DFT results

[r2SCAN+rVV10] (0001) surface of fluorinated α-Al₂O₃, 10.2 F atoms/nm², ligand transfer F* + SiCl3(CH3) → Cl* + SiFCl2(CH3), which hands Cl to a top Al atom (originally bonded to 2 O and 2 F), 1.37 nm² cell (remark: this method missed its lab check on barriers; a more strongly bound state lies off this path; the barrier may be largely the molecule's release from another site; the starting site has a lower form): overall barrier (largest rise from any state to a later one, desorption included) = 0.59 eV